DFT results

- (101) surface of α-cristobalite SiO2 with a single-silanol density of 4.9 nm⁻², C atom (bonded to 3 H and In; one of 3 alike) of intact adsorbed InMe3, surface coverage 0.61 nm⁻²: PBEsol ΔSCF on r2SCAN+rVV10 geometries (remark: its lab check passed, but had no case like this) C 1s BE (vs. E_vac of the adsorbate-free surface, one-point calibration to experiment) 288.68 eV
- amorphous In-Ga-Zn oxide (In:Ga:Zn = 1:3:2), In atom (bonded to 5 O and 1 H; to 6 O without the defect; 2.00 Å from the defect) at an O vacancy holding two H (charge +2; as one H on metal and a hydroxyl; the missing O was bonded to 2 In and 1 Ga; nearest metals Ga at 1.9 Å, In at 2.1 Å, In at 2.2 Å, Ga at 3.2 Å and Ga at 3.2 Å): LAK on r2SCAN geometries (remark: such values missed their lab check, which had only other elements; a learned potential made the glass; the sign means little, as η is near 1) ¹¹⁵In NMR quadrupolar coupling parameter C_Q -177 MHz
- H-Si(111) surface, reaction GeH2(g) + H* → GeH3* (insertion in a surface bond) at a surface Si atom, in-plane supercell area of 1.15 nm²: rev-vdW-DF2//r2SCAN+rVV10 (remark: not checked against measurements) E(pre-reaction complex) − E(surface) − E(gas-phase reactant) -0.88 eV, reaction energy relative to the separated reactants -2.07 eV
- amorphous InGaZnO4 with a low mass density of 5.24 g cm⁻³, In atom (neighbours O at 2.05, 2.05, 2.06, 2.21 and 2.30 Å; nearest metal Zn at 3.12 Å; 2.61 Å from the defect) at interstitial H (charge +1; as a hydroxyl; nearest metals In at 2.6 Å, In at 2.7 Å, In at 2.7 Å, Zn at 2.7 Å and Zn at 3.6 Å): r²SCAN (remark: such values missed their lab check, which had only other elements; a learned potential made the glass) ¹¹⁵In NMR quadrupolar coupling parameter C_Q -230 MHz, EFG asymmetry parameter η 0.72
- OH-terminated a-WO3 (4.1 OH/nm²) as a model for tungsten native oxide, reaction O-H* + MoOF4 → O-MoOF3* + HF, 1.46 nm² surface unit cell, gas-phase pressure of 10 Pa: transition-state theory on HSE06-D3(BJ)//r2SCAN+rVV10 (remark: r2SCAN+rVV10 missed its lab check on sticking probabilities; an unconfirmed saddle; an upper limit; one patch of a glass that a learned potential made; with estimated vibrations) log₁₀ of the net reaction rate per surface site (s⁻¹) at 150 °C, side reactions ignored 4.2, log₁₀ of the net reaction rate per surface site (s⁻¹) at 250 °C, side reactions ignored 3.9, log₁₀ of the net reaction rate per surface site (s⁻¹) at 350 °C, side reactions ignored 3.5, log₁₀ of the net reaction rate per surface site (s⁻¹) at 450 °C, side reactions ignored 3.2
- O diffusion along the (10-13)[1-210] symmetric tilt grain boundary in hcp Ru: RPBE (remark: the same calculation in r2SCAN missed its lab check) energy difference between substitutional O and the most stable state of O there 0.31 eV, energy of O in the interstitial position above its ground-state configuration there 0.00 eV
- reaction TiCl4(g) + 8 SiHCl3(g) → TiSi2(s) + 4 SiCl4(g) + 2 SiCl2(g) + 8 HCl(g): RPBE//rev-vdW-DF2 (remark: this method missed its lab check, putting depositions too far uphill) reaction energy without zero-point or thermal corrections 9.06 eV, free energy of reaction, ΔG_r, at 200 °C and a partial pressure of 1 bar for each gas 5.91 eV, free energy of reaction, ΔG_r, at 300 °C and a partial pressure of 1 bar for each gas 5.30 eV, free energy of reaction, ΔG_r, at 400 °C and a partial pressure of 1 bar for each gas 4.69 eV
- amorphous Ga-Zn oxide (Ga:Zn = 1:1), Zn atom (bonded to 4 O; 2.58 Å from the defect) at interstitial H (charge +1; as a hydroxyl; nearest metals Ga at 2.4 Å, Ga at 2.5 Å, Ga at 2.5 Å, Zn at 2.6 Å and Zn at 2.7 Å): r²SCAN (remark: such values missed their lab check; a learned potential made the glass) ⁶⁷Zn quadrupole coupling constant (C_Q) 17.1 MHz, EFG asymmetry parameter η 0.68
- Al-terminated θ-CuAl2(110) / 4 atomic planes of hcp Ru(0001) / Al-terminated θ-CuAl2(110) junction, stacking listed from the bottom, 1:3:1 coincidence supercell, up to 3.1% strain, close-packed rows aligned: RPBE (remark: the same calculation in r2SCAN missed its lab check; an idealized interface) ideal work of adhesion between the ruthenium layer and the CuAl2 above it 2.92 J m-2
- amorphous In2O3, In atom (bonded to 5 O at 2.04 to 2.24 Å), defect-free, quenched sample 1: LAK on r2SCAN geometries (remark: such values missed their lab check, which had only other elements; a learned potential made the glass) ¹¹⁵In NMR quadrupolar coupling parameter C_Q 301 MHz
- Hf in place of one Cu atom 1.2 Å below the Cu(110) surface: rev-vdW-DF2 signed vertical distance of Hf above the clean slab's top atoms -0.93 angstrom, off-centre displacement of the hafnium atom 0.23 angstrom, r(Hf–nearest Cu) 2.59 angstrom, Bader charge on Hf 1.36 e, largest shift in a host atom's position 0.26 angstrom
- non-crystalline Al2O3 with 7.2 surface OH groups per square nanometer, reaction O-H* + PCl3 → O-PCl2* + HCl, 1.11 nm² surface unit cell, gas-phase pressure of 10 Pa: transition-state theory on r2SCAN+rVV10 (remark: this method missed its lab check on sticking probabilities; a lower path may exist; includes a surface proton's move; one patch of a glass that a learned potential made; other bonds change too; the slab has a lower form) Arrhenius activation energy for reaction from the adsorbed state (250 °C) 0.83 eV, lg(A/s⁻¹) for the forward reaction of the adsorbed reactant, T = 250 °C 12.0, log10 of the rate constant from the adsorbed state in s⁻¹ at 250 °C 4.0
- ruthenium aluminide (space group Pm-3m), random distribution of W on the Al sublattice, c = 2.8/100 per lattice site, or 6% relative to Al sites only, static ions, directional average: PBEsol + Kubo-Greenwood (remark: not checked against measurements) ρ_0 13.4 micro-ohm cm, concentration-normalised residual resistivity of the defects 4.7 μΩ cm per % of sites
- free-standing HfO2 slab (parent phase: monoclinic P21/c, orientation: (001), cation layers: 6), each surface carrying 2 added NH3 per 26 Å²: PBEsol on r2SCAN+rVV10 geometries (remark: not checked against measurements; sensitive to the arrangement of H) absolute vacuum-level difference between the two surfaces 0.00 eV
- gaseous V(iPr)Cl3, name: trichloro(isopropyl)vanadium: ωB97X-D3(BJ) Hirshfeld charge on V 0.35 e, q_Hirshfeld(iPr) 0.07 e, least positive Hirshfeld charge at a single Cl center -0.15 e, most positive Hirshfeld charge on a single Cl atom -0.12 e, Hirshfeld spin population on the V atom 1.00, Hirshfeld spin population on the isopropyl ligand -0.07
- GeSi3 (space group P-4m2), Pd incorporated on the Ge sublattice (PdGe), chemically ordered alloy: HSE (remark: less sure for a partly filled d or f shell; a charge may not be stable; this method missed its lab check) E(−/0) - E_VBM 0.84 eV, E_CBM - E(−/0) 0.08 eV
- SiH3I adsorbed on Ni/Si-terminated NiSi(111): RPBE//rev-vdW-DF2 (remark: the same calculation in rev-vdW-DF2 missed its lab check) binding energy to the surface (negative if bound) 0.12 eV, formation energy relative to SiH4(g), HI(g) and H2(g) -0.49 eV
- HF attack on Si(OH)3-CH2CH2SiH3 (a cluster representing SiC or SiCO) in water leading to Si–C cleavage, 3 additional explicit water molecules, 1 M etchant, associative mechanism: LC-ωPBE-D3(BJ)/SMD//B3LYP-D4 (remark: this method missed its lab check) Gibbs free energy barrier at 25 °C (largest rise from the reactants or any preceding minimum) 166.9 kJ mol⁻¹, base-10 logarithm of the per-bond Eyring rate in s⁻¹ at 25 °C and an etchant concentration of 1 mol L⁻¹ -16.4
- β-Si3N4 (space group P63/m), N on Si's site, in its lowest form at each charge: HSE (remark: the supercell may bias an open shell's anisotropy; not checked against measurements) (+1/0) charge transition level above the VBM at -1.5% hydrostatic volume change 1.313 eV, (+1/0) charge transition level above the VBM at +1.5% hydrostatic volume change 1.050 eV, thermodynamic transition level ε(+1/0) relative to the valence band maximum under -2% biaxial strain in the (001) plane 1.195 eV, thermodynamic transition level ε(+1/0) relative to the valence band maximum under +2% biaxial strain in the (001) plane 1.172 eV, thermodynamic transition level (+1/0) relative to the valence band maximum, uniaxial stress along [100] giving -1% strain, energetically preferred orientation 1.150 eV, thermodynamic transition level (+1/0) relative to the valence band maximum, uniaxial stress along [100] giving +1% strain, energetically preferred orientation 1.169 eV
- an isolated pair of neutral I and Ba atoms, lowest electronic state found, classical scattering by the repulsive part of the potential, by centre-of-mass energy: scalar-relativistic MP2 (remark: not checked against measurements; less sure, as one determinant describes the pair poorly) momentum-transfer cross section at 1000 eV 2.21 Å², momentum-transfer cross section at 3000 eV 1.16 Å²
- gas-phase ion-pair formation e⁻ + AlMe(NEtMe) → Al(NEtMe)⁺ + CH3⁻ + e⁻: r2SCAN-D4//ωB97X-D3(BJ) (remark: not checked against measurements) 0 K thermochemical threshold energy 9.50 eV
- Ag (space group Fm-3m), Ru on Ag's site: RPBE + defect scattering theory (remark: it's magnetic in only some functionals) dilute-limit defect resistivity per at.% 9.07 μΩ cm per at.%
- Ir(111), with a quarter layer of O in fcc hollows (2×2), surface Ir atom (bonded to 9 Ir, and to Cl of the adsorbate; 1.2 Å below the adsorbate-free surface's top heavy atom; one of 2 alike) beside intact adsorbed WCl5, coverage 0.98 per nm²: r2SCAN on r2SCAN+rVV10 geometries (remark: a bond of the surface opens) ground-state Bader charge of Ir 0.09 e, final-state Bader charge of Ir, including the core-hole charge -0.08 e, highest minus lowest initial-state Ir 4f7/2 core-level shift (CLS) among like atoms 0.23 eV
- MoO2Br* dissociation to MoOBr* + O* at the (111) surface of molybdenum: harmonic transition-state theory on optB88-vdW//rev-vdW-DF2 (remark: the same calculation in rev-vdW-DF2 missed its lab check on barriers) log10(k_f/s⁻¹) at 200 °C 4.2, log10(k_f/s⁻¹) at 300 °C 5.7, log10(k_f/s⁻¹) at 400 °C 6.8, log₁₀(k_−1/s⁻¹), reverse step, per site with θ = 1 for each reacting adsorbate, T = 300 °C 8.4